Computed values

Zn/Si co-substituted wurtzite Al0.67Sc0.33N with cation-site fractions of 8.33% Zn and 8.33% Si, zero pressure, single Al24Sc16Si4Zn4N48 SQS realization, uniform (no nucleation or domain walls) switching through the layered hexagonal structure by PBEsol (remark: not checked against measurements) → polarization switching barrier 82.5 meV per formula unit, energy difference between the reversed and initial states at fixed dopant positions 3.5 meV per formula unit, half the switched polarization along c 111.2 μC cm⁻²
polar orthorhombic (Pca21) Hf0.75Zr0.25O2 with Sr on 3.12% of the cation sites and compensating vacancies on 1.56% of the O sites, stress-free, one quasi-random Hf23Zr8SrO63 cell, uniform polarization reversal with oxygen crossing the cation planes, through Pbcm by HSE06 on r2SCAN+rVV10 geometries (remark: not checked against measurements) → polarization switching barrier 181.7 meV per formula unit
polar o-Hf0.5Zr0.5O2 with 3.12% of the cations replaced by Sr and 1.56% of the O sites left vacant as compensation, (111) film, equibiaxial strain +2%, one SQS realization (Zr16Hf15SrO63), lowest unconstrained path found for polarization switching in 32 f.u. by PBEsol (remark: not checked against measurements) → polarization switching barrier 20.9 meV per formula unit
wurtzite BeO with Zn on 25% of the cation sites, stress-free, one quasi-random Be36Zn12O48 cell, uniform polarization reversal through the layered hexagonal structure by r2SCAN+rVV10 (remark: not checked against measurements) → polarization switching barrier 264.4 meV per formula unit, energy difference between the reversed and initial states at fixed dopant positions 2.5 meV per formula unit
polar orthorhombic (Pca21) Hf0.5Zr0.5O2 with Zn on 3.12% of the cation sites and compensating vacancies on 1.56% of the O sites, (111) film at 0% biaxial strain, one quasi-random Zr16Hf15ZnO63 cell, uniform polarization reversal with oxygen crossing the cation planes, through Pbcm by LDA (remark: not checked against measurements) → polarization switching barrier 144.7 meV per formula unit, energy difference between the reversed and initial states at fixed dopant positions 0.6 meV per formula unit, half the switched polarization along c 66.3 μC cm⁻²
polar orthorhombic (Pca21) Hf0.5Zr0.5O2 with C on 3.12% of the anion sites and compensating vacancies on 3.12% of the O sites, stress-free, one quasi-random Hf16Zr16C2O60 cell, lowest unconstrained path found for polarization reversal in 32 formula units by LDA (remark: not checked against measurements) → polarization switching barrier 47.3 meV per formula unit
Ca/Zr co-substituted wurtzite Al0.75Sc0.25N with cation-site fractions of 8.33% Ca and 8.33% Zr, zero stress, one Al28Sc12Zr4Ca4N48 SQS supercell, best unconstrained minimum-energy path found for switching 48 f.u. by r2SCAN+rVV10 (remark: not checked against measurements) → polarization switching barrier 49.1 meV per formula unit
AlN (wurtzite), Fe content 16.7% of cation sites, zero pressure, single Al40Fe8N48 SQS realization, uniform (no nucleation or domain walls) switching through the layered hexagonal structure by PBEsol (remark: not checked against measurements; an electronic state is unsure) → polarization switching barrier 135.5 meV per formula unit, energy difference between the reversed and initial states at fixed dopant positions 0.0 meV per formula unit
polar orthorhombic (Pca21) ZrO2 with Ga on 6.25% of the cation sites and compensating vacancies on 1.56% of the O sites, (001) film at +1% biaxial strain, one quasi-random Zr30Ga2O63 cell, lowest unconstrained path found for polarization reversal in 32 formula units by PBEsol (remark: not checked against measurements; the path passes a structure below both polar states) → polarization switching barrier 18.2 meV per formula unit
wurtzite ZnO with In on 8.33% of the cation sites and compensating vacancies on 4.17% of the cation sites, stress-free, one quasi-random Zn42In4O48 cell, lowest unconstrained path found for polarization reversal in 48 formula units by PBEsol (remark: not checked against measurements) → polarization switching barrier 40.3 meV per formula unit
polar orthorhombic (Pca21) ZrO2 with S on 1.56% of the anion sites, stress-free, Zr32O63S cell, uniform polarization reversal with the polar and spacer layers swapping roles by r²SCAN (remark: not checked against measurements; the saddle didn't fully converge) → polarization switching barrier 49.3 meV per formula unit
polar o-HfO2 with 12.5% of the cations replaced by Gd and 3.12% of the O sites left vacant as compensation, (001) epitaxial film, biaxial strain of +2%, alloy modelled by one Hf28Gd4O62 SQS, spatially uniform switching where the spacer layers turn polar and the polar layers turn into spacers by r2SCAN+rVV10 (remark: not checked against measurements) → polarization switching barrier 40.3 meV per formula unit, energy difference between the reversed and initial states at fixed dopant positions 32.0 meV per formula unit, half the switched polarization along c 34.5 μC cm⁻²
Al/H co-substituted polar orthorhombic HfO2, Al at 6.25% of the cation sublattice and H at 3.12% of the anion sublattice, zero pressure, single Hf30Al2O62H2 SQS realization, uniform (no nucleation or domain walls) switching via Pbcm with through-plane O displacement past the cations by HSE06 on r2SCAN+rVV10 geometries (remark: not checked against measurements) → polarization switching barrier 198.1 meV per formula unit
Na/B co-substituted wurtzite ZnO with cation-site fractions of 4.17% Na and 4.17% B, zero pressure, single Zn44Na2B2O48 SQS realization, uniform (no nucleation or domain walls) switching through the layered hexagonal structure by HSE06 on r2SCAN+rVV10 geometries (remark: not checked against measurements) → polarization switching barrier 143.0 meV per formula unit
polar o-HfO2 with 6.25% of the cations replaced by Na and 4.69% of the O sites left vacant as compensation, zero stress, single Hf30Na2O61 SQS, homogeneous polarization switching via the tetragonal phase by r2SCAN+rVV10 (remark: not checked against measurements; the path passes a structure below both polar states; the tetragonal structure is distorted) → polarization switching barrier 15.3 meV per formula unit
polar o-Hf0.5Zr0.5O2 with 6.25% of the cations replaced by Sr and 3.12% of the O sites left vacant as compensation, (001) film, equibiaxial strain -2%, one SQS realization (Hf15Zr15Sr2O62), lowest unconstrained path found for polarization switching in 32 f.u. by r2SCAN+rVV10 (remark: not checked against measurements; the path passes a structure below both polar states) → polarization switching barrier 11.6 meV per formula unit